Computed values

1. monoclinic HfO2 (P21/c), Sn on Hf's site next to Y on Hf's site, charge +1, spin 1, about C1 symmetry, nucleus: Sn with 6 O at 2.00 to 2.13 Å, part of the defect, 4.52 Å from the atom with the most spin: DD-PBE0 on HSE06 geometries N↑ − N↓ in the atom's Voronoi cell -0.006 electrons
2. diamond cubic elemental silicon (Fd-3m), Te–vacancy pair (Te_Si–V_Si), charge 0, spin 1, about C3v symmetry, nucleus: Te with 3 Si at 2.60 Å, part of the defect, 3.53 Å from the atom with the most spin: DD-PBE0 on HSE06 geometries (remark: the ground state is unsure) N↑ − N↓ in the atom's Voronoi cell 0.030 electrons
3. 4H-carborundum (P63mc), Sc–O complex (Sc_Si–O_i), 4H polytype, charge +1, spin 1, on the quasi-cubic site of Si, about C1 symmetry, nucleus: Sc with 1 O at 2.03 Å and 5 C at 2.08 to 2.63 Å, part of the defect, 2.48 Å from the atom with the most spin: DD-PBE0 on HSE06 geometries (remark: the ground state is unsure) N↑ − N↓ in the atom's Voronoi cell 0.156 electrons
4. monoclinic ZrO2 (P21/c), Ga on Zr's site next to Sc on Zr's site, charge -1, spin 1/2, about C1 symmetry, nucleus: Sc with 7 O at 2.06 to 2.29 Å, part of the defect, 2.29 Å from the atom with the most spin: PBEsol on HSE06 geometries (remark: this charge is never the stable one) N↑ − N↓ in the atom's Voronoi cell -0.009 electrons
5. hexagonal lanthanum sesquioxide (P-3m1), Si–vacancy complex (Si_La–V_O), charge +2, spin 1/2, on the O site with 6 La at a mean 2.73 Å, about Cs symmetry, nucleus: La with 7 O at 2.35 to 2.85 Å, 3.81 Å from the atom with the most spin, mean of 2 alike: r²SCAN on HSE06 geometries N↑ − N↓ in the atom's Voronoi cell 0.001 electrons